DFT results

crystal	system	method	remark	energy of the transition state less that on the clean surface, both relative to the gas [eV]
reaction Al(CH3)2Cl* → Al(CH3)2* + Cl* on Al-terminated γ-TiAl(110) precovered with 8.8 CH3 per nm²	periodic surface cell of 1.37 square nanometres	optB88-vdW//rev-vdW-DF2	the same calculation in rev-vdW-DF2 missed its lab check on clean surfaces' barriers; the layer has a lower arrangement that the search missed; the barrier may be too high, as the path starts above the reactants' lowest state; the saddle has no imaginary mode on a rigid slab; the surface itself rearranges; counts from the reactant's rearranged layer; the top may be too high, as its layer is in a higher form than the reactant's; the search may have missed a lower arrangement of the layer; may include a further rebuilding of the surface; the layer is metastable; it binds differently on the clean surface	2.21
reaction Ru(hfac)2(CO)2* → Ru(hfac)(CO)2* + hfac* on Ru(0001) precovered with 3.8 NH per nm²	1.59 nm² cell, hfac: hexafluoroacetylacetonate	optB88-vdW//rev-vdW-DF2	the same calculation in rev-vdW-DF2 missed its lab check on clean surfaces' barriers; the clean surface was searched harder than the layer; DFT didn't follow the whole path; the clean surface's value is doubtful; it binds differently on the clean surface	0.13
reaction AlH(CH3)2* → AlH(CH3)* + CH3* on Al/Ni-terminated NiAl(110) precovered with 3.0 Me-amd per nm²	1.64 nm² cell, Me-amd: N,N'-dimethylacetamidinate	optB88-vdW//rev-vdW-DF2	the same calculation in rev-vdW-DF2 missed its lab check on clean surfaces' barriers; the barrier may be too high, as the path starts above the reactants' lowest state; the layer rearranges into a higher form than its reference, and a lower one may exist; the clean surface's cell may differ in width	1.06
the reaction Si3H8* → SiH3SiH2SiH2* + H* on Si-terminated tetragonal WSi2(112) precovered with 12.9 O per nm²	1.24 nm² cell	rev-vdW-DF2	this method missed its lab check on clean surfaces' barriers; the surface itself rearranges; may include a further rebuilding of the surface; it binds differently on the clean surface	0.74
scission of SiH3N(CH3)2* into N(CH3)2* and SiH3* on Si-terminated MoSi2 (112) in its tetragonal form, precovered with 8.1 Cl atoms per nm²	periodic surface cell of 1.24 square nanometres	RPBE//rev-vdW-DF2	the layer has a lower arrangement that the search missed; the surface itself rearranges; the layer rearranges into a higher form than its reference, and a lower one may exist; may include a further rebuilding of the surface; it binds differently on the clean surface	4.60
dissociation of adsorbed CH3CH2OH into CH3CH2O* and H* on Ir(111) bearing 1.9 hexafluoroacetylacetonate per nm²	1.61 nm² cell, hfac: hexafluoroacetylacetonate	RPBE//rev-vdW-DF2	the clean surface's cell may differ in width	0.31
reaction MoO2(acac)2* → MoO(acac)2* + O* on Mo(110) precovered with 1.1 acac per nm²	1.75 nm² cell, acac: acetylacetonate	optB88-vdW//rev-vdW-DF2	the same calculation in rev-vdW-DF2 missed its lab check on clean surfaces' barriers; the saddle has no imaginary mode on a rigid slab; the search may have missed a lower arrangement of the layer; the clean surface's value is doubtful	-0.07
reaction Rh(hfac)(CO)2* → Rh(hfac)(CO)* + CO* on Rh(211) precovered with 5.6 NH per nm²	1.78 nm² cell, hfac: hexafluoroacetylacetonate	r2SCAN+rVV10//rev-vdW-DF2	the same calculation in rev-vdW-DF2 missed its lab check on clean surfaces' barriers; the slab's lower magnetic state isn't used; it binds differently on the clean surface	1.57
reaction Al(CH3)3* → Al(CH3)2* + CH3* on Al/Sc-terminated Al3Sc(111) precovered with 2.5 (MeCp) per nm²	periodic surface cell of 2.03 square nanometres	rev-vdW-DF2	this method missed its lab check on clean surfaces' barriers; the surface itself rearranges; the layer rearranges into a higher form than its reference, and a lower one may exist; may include a further rebuilding of the surface; it binds differently on the clean surface; the clean surface's cell may differ in width	0.69
splitting of surface-bound SiH2Cl2 into surface-bound SiHCl2 and H on the Ni/Si-terminated (111) face of NiSi already carrying 2.6 PF3 adsorbates per square nanometer	periodic surface cell of 1.16 square nanometres	RPBE//rev-vdW-DF2	the barrier may be too high, as the path starts above the reactants' lowest state; the layer rearranges into a higher form than its reference, and a lower one may exist; it binds differently on the clean surface	1.13
reaction AlH(CH3)2* → AlH(CH3)* + CH3* on Al-terminated RuAl(100) precovered with 2.5 (EtCp) per nm²	periodic surface cell of 1.61 square nanometres	r2SCAN+rVV10//rev-vdW-DF2	the same calculation in rev-vdW-DF2 missed its lab check on clean surfaces' barriers; the barrier may be too high, as the path starts above the reactants' lowest state; the layer rearranges into a higher form than its reference, and a lower one may exist; the search may have missed a lower arrangement of the layer; the barrier may be too low, as DFT didn't follow the whole path; the clean surface's cell may differ in width	1.97
H loss from SiH4* to give SiH3* and H* on the Si-terminated (110) facet of Mo3Si already carrying 8.9 Cl adatoms per nm²	periodic surface cell of 1.35 square nanometres	r2SCAN+rVV10//rev-vdW-DF2	the same calculation in rev-vdW-DF2 missed its lab check on clean surfaces' barriers; the layer rearranges into a higher form than its reference, and a lower one may exist; it binds differently on the clean surface	2.14
Si3H8* → SiH3SiH2SiH2* + H* on Ru/Si-terminated CsCl-type RuSi(110) with 12.3 F/nm² preadsorbed	periodic surface cell of 0.97 square nanometres	optB88-vdW//rev-vdW-DF2	the same calculation in rev-vdW-DF2 missed its lab check on clean surfaces' barriers; the layer has a lower arrangement that the search missed; the surface itself rearranges; counts from the reactant's rearranged layer; may include a further rebuilding of the surface; the clean surface was searched harder than the layer	1.95
Cl loss from Ti(CH3)Cl3* to give Ti(CH3)Cl2* and Cl* on the Al-terminated (110) facet of Al3Ti already carrying 17.9 Ti adatoms per nm²	periodic surface cell of 1.4 square nanometres	rev-vdW-DF2	this method missed its lab check on clean surfaces' barriers; the surface itself rearranges; the program warned about an electronic state; the clean surface was searched harder than the layer	-4.58
the reaction TiI4* → TiI3* + I* on Si-terminated C54-TiSi2(111) precovered with 8.8 CH3 per nm²	1.36 nm² cell	RPBE//rev-vdW-DF2	the surface itself rearranges; the layer rearranges into a higher form than its reference, and a lower one may exist; may include a further rebuilding of the surface; it binds differently on the clean surface; the clean surface's value is doubtful	2.14
SiH2Cl2* dissociation to SiH2Cl* + Cl* on the (111) face of Si-terminated NiSi2 carrying 1.7 PF3 per nm²	periodic surface cell of 1.15 square nanometres	RPBE//rev-vdW-DF2	only an estimate, as no saddle converged	-0.09
surface reaction Pt(CH2CHCH2)2* → Pt(CH2CHCH2)(CH2CHCH)* + H* over PtSi(011), Si-terminated, axes b < a < c, with a preadsorbed Pt density of 17.7 per nm²	periodic surface cell of 1.58 square nanometres	RPBE//rev-vdW-DF2	DFT didn't follow the whole path; it binds differently on the clean surface	1.40
reaction Co(EtCp)2* → Co(EtCp)* + (EtCp)* on Si-terminated CoSi2(111) precovered with 2.7 N(CH3)2 per nm²	periodic surface cell of 1.49 square nanometres	rev-vdW-DF2	this method missed its lab check on clean surfaces' barriers; the clean surface's value is doubtful	0.85
the reaction Si2H6* + Cl* → SiH3SiH2* + HCl* on Si-terminated MnP-type RhSi(011) (axes b < a < c) precovered with 8.8 Cl per nm²	1.58 nm² cell	RPBE//rev-vdW-DF2	the clean surface was searched harder than the layer; DFT didn't follow the whole path; it binds differently on the clean surface	1.98
Cl loss from SiH3Cl* to give SiH3* and Cl* on the Si-terminated (10-12) facet of NbSi2 already carrying 5.2 I adatoms per nm²	periodic surface cell of 1.53 square nanometres	optB88-vdW//rev-vdW-DF2	the same calculation in rev-vdW-DF2 missed its lab check on clean surfaces' barriers; the saddle has no imaginary mode on a rigid slab; the surface itself rearranges; the layer rearranges into a higher form than its reference, and a lower one may exist; it binds differently on the clean surface	0.51